crystal  system  functional  remark  result
B_i in amorphous Ta$_{50}$C$_{25}$N$_{25}$  relaxed from the largest voids, mean over sites  PBEsol on r2SCAN geometries  the same calculation in r2SCAN missed its lab check; a learned potential made the glass; single hops understate the barrier to diffusion  lowest hopping barrier (single jump) 1.06 eV; E$_{sol}$ at the TS of the minimum-barrier hop (vs. bulk B) 0.79 eV
vanadium interstitial in amorphous TiB$_{2}$  relaxed from the largest voids, mean over sites  RPBE on r2SCAN geometries  the same calculation in r2SCAN missed its lab check; a learned potential made the glass; the glass settled further at some sites; other atoms move most in some hops; some hops don't start from their lowest state; single hops understate the barrier to diffusion  lowest hopping barrier (single jump) 2.15 eV; E$_{sol}$ at the TS of the minimum-barrier hop (vs. bulk V) 1.11 eV
Mg_i in amorphous NbN  relaxed from the largest voids, mean over sites  RPBE on r2SCAN geometries  the same calculation in r2SCAN missed its lab check; a learned potential made the glass; the glass settled further at some sites; single hops understate the barrier to diffusion  lowest hopping barrier (single jump) 1.37 eV
Hf_i in amorphous TaB$_{2}$  relaxed from the largest voids, mean over sites  RPBE on r2SCAN geometries  the same calculation in r2SCAN missed its lab check; a learned potential made the glass; other atoms move most in some hops; some hops don't start from their lowest state; the glass settled further at some sites; single hops understate the barrier to diffusion  lowest hopping barrier (single jump) 2.95 eV; E$_{sol}$ at the TS of the minimum-barrier hop (vs. bulk Hf) 2.58 eV